Simulation summary

With the study of adsorption in HSE06+D4 (starting from r2SCAN's structures), we obtain for the (100) surface of ZnTa2O6 (space group P42/mnm) (slab: large) an OH adsorption energy (HSE06+D4) of 1.76 eV. With the study of adsorption in HSE06+D4 (starting from r2SCAN's structures), we obtain for the (010) face of V<sub>2</sub>ScAgO<sub>7</sub> (space group #14) (slab: large) an OH adsorption energy (HSE06+D4) of 1.41 eV.